{"compound": "La,Ga-codoped polar orthorhombic (Pca2_1) Hf0.5Zr0.5O2 with La on 3.12% and Ga on 3.12% of the cation sites and compensating vacancies on 1.56% of the O sites", "system": "0 GPa, Hf15Zr15LaGaO63 quasirandom supercell, single configuration", "method": "r2SCAN meta-GGA", "remark": "not checked against measurements", "a [angstrom]": 5.268, "cell parameter b [angstrom]": 5.045, "lattice constant c [angstrom]": 5.101}
{"compound": "Ru(0001) slab with an ordered (2×2) overlayer of O adatoms in threefold hcp positions (¼ monolayer)", "system": "C atom (bonded to H and 2 C) of intact adsorbed Pt(MeCp)Me3, coverage 0.99 × 10¹⁴ cm⁻²", "method": "PBEsol ΔSCF on r2SCAN+rVV10 geometries", "remark": "its lab check passed, but had no case like this; partly dissociated, with a bond stretched by over 18%", "C 1s core-level binding energy relative to EF (calibrated against one experimental peak) [eV]": 283.39}